CrTe (Fm-3m, cubic), (001)-oriented surface, 8.6 Å film by BLYP (remark: doubtful: it includes the strain energy of another functional's geometry) → E_surf 0.11 J m⁻²
monoclinic HfO2, (001)-oriented surface, 5.2 Å film by r2SCAN meta-GGA → E_surf 1.46 J m⁻²
MnZn (Pm-3m, cubic), (110)-oriented surface, 4.2 Å film by GGA-PBEsol → E_surf 1.85 J m⁻²
wurtzite AlP (P63mc, hexagonal), (10-10)-oriented surface, 13.3 Å film by DFT-LDA → E_surf 0.95 J m⁻²
Sc2InN3 (I4/mmm, tetragonal), (110)-oriented surface, 6.7 Å film by vdW-DF-cx (remark: doubtful: it includes the strain energy of another functional's geometry) → E_surf 1.27 J m⁻²
Co5Ni (P2/m, monoclinic), (001)-oriented surface, 6.0 Å film by SevenNet-l3i5 (machine-learned potential) → E_surf 2.49 J m⁻²
CrNbC2 (P-6m2, hexagonal), (11-20)-oriented surface, 4.4 Å film by r2SCAN meta-GGA (remark: doubtful) → E_surf 2.86 J m⁻²
Al2Cu (C2/m, monoclinic), (100)-oriented surface, 4.0 Å film by PET-MAD-S 1.6 (machine-learned potential) → E_surf 1.33 J m⁻²
ordered Ta0.5Nb0.5P (Imm2, orthorhombic), (010)-oriented surface, 8.4 Å film by GGA-PBE → E_surf 2.72 J m⁻²
ZnPtAs2 (R3m, rhombohedral), (11-20)-oriented surface, 4.0 Å film by GGA-PBEsol → E_surf 0.38 J m⁻²
Ga2NAs (P3m1, trigonal), (11-20)-oriented surface, 5.4 Å film by GGA-PBEsol → E_surf 0.41 J m⁻²
CuBiOTe (P4/nmm), (100) surface, 8.0 Å film by GGA-PBEsol → E_surf 0.41 J m⁻²
Ti2GeSi3 (P2/c), (010) surface, 8.3 Å film by PET-OMAD-S (machine-learned potential) → E_surf 1.73 J m⁻²
RuCuAl4 (P4/mmm), (101) surface, 10.0 Å film by PET-OMAD-S (machine-learned potential) → E_surf 1.23 J m⁻²
Fe2Ni (P-3m1), (10-10) surface, 7.0 Å film by PET-OMat-S (machine-learned potential) → E_surf 2.11 J m⁻²
Ag3O4 (P21/c), (010) surface, 9.2 Å film by GGA-PBE (remark: doubtful: it includes the strain energy of another functional's geometry) → E_surf 0.88 J m⁻²
GaAlNP (R3m), (11-20) surface, 3.5 Å film by WC (remark: doubtful: it includes the strain energy of another functional's geometry) → E_surf 0.56 J m⁻²
CaNiZnP2 (I-4m2, tetragonal), (100)-oriented surface, 3.9 Å film by PBE+rVV10L (remark: doubtful: it includes the strain energy of another functional's geometry) → E_surf 0.90 J m⁻²
In (Im-3m), (001) surface, 7.4 Å film by PET-MAD-S 1.6 (machine-learned potential) → E_surf 0.43 J m⁻² [experiment: In (I4/mmm): mean surface energy 0.6 J/m²]
CrMnB8 (C2/m, monoclinic), (100)-oriented surface, 10.8 Å film by MACE-MPA-0 (machine-learned potential) → E_surf 3.55 J m⁻²
In2GaAs3 (P3m1), (11-20) surface, 4.2 Å film by MACE-MPA-0 (machine-learned potential) → E_surf 0.41 J m⁻²
ordered Mg0.75Zn0.25O (C2/m, monoclinic), (010)-oriented surface, 6.0 Å film by SevenNet-l3i5 (machine-learned potential) → E_surf 1.78 J m⁻²
Hf3Ge2 (P4/mbm, tetragonal), (100)-oriented surface, 10.8 Å film by GGA-PBEsol (remark: doubtful: it includes the strain energy of another functional's geometry) → E_surf 2.37 J m⁻²
Fe3Co (Cmmm, orthorhombic), (010)-oriented surface, 5.9 Å film by EAM (force field) → E_surf 1.61 J m⁻²
CdGePAs (R3m, rhombohedral), (11-20)-oriented surface, 10.2 Å film by GGA-PBE (remark: doubtful: it includes the strain energy of another functional's geometry) → E_surf 0.17 J m⁻²
ordered In0.5Al0.5N (Pmc21, orthorhombic), (010)-oriented surface, 5.8 Å film by GGA-PBE → E_surf 1.34 J m⁻²
Cd2PCl (P3m1), (11-20) surface, 4.3 Å film by SCAN (remark: doubtful: it includes the strain energy of another functional's geometry) → E_surf 0.21 J m⁻²
Sc4YN5 (C2/m, monoclinic), (100)-oriented surface, 4.7 Å film by GGA-PBE → E_surf 3.03 J m⁻²
ordered Bi2S1.5Te1.5 (Cm, monoclinic), (010)-oriented surface, 6.3 Å film by RPBE+D3 (remark: doubtful: it includes the strain energy of another functional's geometry) → E_surf 0.52 J m⁻²
Ru2PAs (Pmc21), (010) surface, 6.5 Å film by GGA-PBE → E_surf 1.89 J m⁻²
LiBiSeTe (Pmn21, orthorhombic), (100)-oriented surface, 8.9 Å film by GGA-PBEsol → E_surf 0.28 J m⁻²
ordered Sc0.75Al0.25N (R-3m, rhombohedral), (11-20)-oriented surface, 6.3 Å film by r2SCAN meta-GGA (remark: doubtful: it includes the strain energy of another functional's geometry) → E_surf 2.61 J m⁻²